Simulation summary

initially bare TiN(100), with N replaced by O at 5.6 per nm², recoil ejection of TiO from the surface, 11.17 eV outward normal kick, whole TiO moiety with shared ligands, anchored by 3 Ti-N, 1 Ti-O and 4 O-Ti bonds, Ti 0.27 Å below the highest atom, 0.71 nm² cell, 0 K, 1 trajectory by r²SCAN molecular dynamics -> ΔPE at 101.69 fs 8.43 eV, ΔPE at 132.32 fs 9.19 eV, ΔPE at 166.22 fs 9.16 eV
α-quartz SiO2(0001) with 9.7 geminal silanols per nm², after adding 5.6 HCl per nm², one impact of a neutral 25 eV Ar atom, incident along the normal, aimed at a point 0.1 Å from the highest Si atom, on a line that passes 1.22 Å from Cl 0.6 Å above the top and 0.10 Å from Si 1.1 Å below the top, slab at 0 K, depths below the host's highest atom, negative above it by r²SCAN molecular dynamics (remark: the total energy wasn't well conserved; one trajectory, not a mean) -> ΔPE at 329.4 fs 8.00 eV, ΔPE at 532.6 fs 5.16 eV
Si0.5Ge0.5(100)-2×1 passivated with one chlorine atom per dimer atom, one impact of a neutral 50 eV Ar atom, 75° from the surface normal, b = 1.85 Å from Cl (1.9 Å above the top) and b = 1.08 Å from Cl (2.0 Å above the top), T_slab = 0 K, depth below the uppermost host atom, negative above by r²SCAN molecular dynamics (remark: one trajectory, not a mean) -> ΔPE at 180.9 fs 4.49 eV, ΔPE at 223.9 fs 4.25 eV, ΔPE at 559.9 fs 2.63 eV
Mo(110) covered by a half-monolayer O adlayer in threefold hollows, (2×1) periodicity, one impact of a neutral 25 eV Kr atom, along the normal, aimed 0.1 Å from the highest Mo atom, closest distance of the line 1.77 Å to O 1.1 Å above the top and 1.78 Å to O 1.1 Å above the top, with the slab at 0 K, depths taken from the host's highest atom, positive beneath, negative above by r²SCAN molecular dynamics (remark: one trajectory, not a mean) -> ΔPE at 249.2 fs 7.04 eV, ΔPE at 375.2 fs 9.91 eV
clean (100) surface of aluminum, one impact of a neutral 50 eV Ar atom, incidence: normal, aim offset: 0.1 Å from the highest Al, impact parameters: 0.10 Å (Al, top) and 1.90 Å (Al, 2.1 Å below top), slab: 0 K, depth origin: highest host atom (negative = above) by r²SCAN molecular dynamics (remark: one trajectory, not a mean) -> ΔPE at 296.1 fs 5.81 eV
initially adsorbate-free W(110) slab with F added at an areal density of 28.3 nm⁻², recoil ejection of F from the surface, T = 0 K, cell area A = 0.85 nm², E_recoil = 6.796 eV, outward and ⊥ surface, outermost F bound to 1 surface W, single trajectory by r²SCAN molecular dynamics -> ΔPE at 6.84 fs 1.93 eV, ΔPE at 15.42 fs 3.91 eV, ΔPE at 26.8 fs 5.02 eV, ΔPE at 38.49 fs 5.38 eV, ΔPE at 54.56 fs 5.44 eV
silicon (111) capped with CH3, one group per top silicon atom, one impact of a neutral 25 eV Ar atom, along the normal, aimed 0.1 Å from the highest Si atom, closest distance of the line 0.96 Å to H 2.3 Å above the top and 0.99 Å to H 2.3 Å above the top, with the slab at 0 K, depths taken from the host's highest atom, positive beneath, negative above by r²SCAN molecular dynamics (remark: one trajectory, not a mean) -> ΔPE at 355.6 fs 10.06 eV
aminated monoclinic HfO2(001), with 3.8 bridging NH2 and 3.8 bridging OH per nm², after adding 3.8 HF per nm², one impact of a neutral 25 eV Ar atom, incident along the normal, on a line that passes 0.12 Å from F 0.3 Å above the top and 1.94 Å from Hf 0.8 Å below the top, slab at 0 K, depths below the host's highest atom, negative above it by r²SCAN molecular dynamics (remark: the total energy wasn't well conserved; one trajectory, not a mean) -> ΔPE at 1.2 fs -0.03 eV, ΔPE at 7.1 fs 0.00 eV, ΔPE at 13 fs 0.61 eV, ΔPE at 19 fs 5.11 eV, ΔPE at 22.7 fs 9.20 eV, ΔPE at 29.2 fs 9.32 eV
clean (110) surface of platinum, recoil ejection of Pt from the surface, Pt PKA (outermost, 7 Pt–Pt bonds to the surface), E_PKA = 6.973 eV at 0° to the outward normal, 0.87 nm² cell, 0 K, 1 trajectory by r²SCAN molecular dynamics -> ΔPE at 236.06 fs 6.20 eV, ΔPE at 314.06 fs 6.25 eV
β-Si3N4(0001) with 6.0 NH2 and 6.0 NH per nm², then modified (NH2 replaced by Cl: 0.7 per nm²), recoil ejection of SiCl from the surface, single trajectory, recoil energy 37.37 eV, whole SiCl group kicked along the outward surface normal, 3 Si–N bonds to the surface, group's Si atom 2.30 Å below the topmost atom, 1.50 nm² cell, 0 K by r²SCAN molecular dynamics -> ΔPE at 39.71 fs 14.74 eV, ΔPE at 46.35 fs 16.32 eV, ΔPE at 54.13 fs 17.59 eV, ΔPE at 96.87 fs 17.84 eV
Ge(100)-(2×1), with one H on each dimer atom, recoil ejection of Ge from the surface, kick along the outward normal to the Ge atom, which has 4 Ge-Ge bonds to the surface and lies 2.72 Å below the highest atom, 1.28 nm² cell at 0 K, one trajectory after a recoil of 10.96 eV by r²SCAN molecular dynamics -> ΔPE at 268.82 fs 9.65 eV
AlN(0001), with NH2 on three in four of the top Al atoms and NH3 on the rest, then modified (NH2 replaced by F: 1.0 per nm²), recoil ejection of F from the surface, kick along the outward normal to the F atom, which has 1 F-Al bond to the surface and lies 0.80 Å below the highest atom, 1.00 nm² cell at 0 K, one trajectory after a recoil of 9.106 eV by r²SCAN molecular dynamics -> ΔPE at 5.73 fs 1.09 eV, ΔPE at 11.92 fs 2.24 eV, ΔPE at 17.45 fs 2.98 eV, ΔPE at 24.54 fs 3.79 eV, ΔPE at 30.85 fs 4.35 eV, ΔPE at 38.91 fs 4.80 eV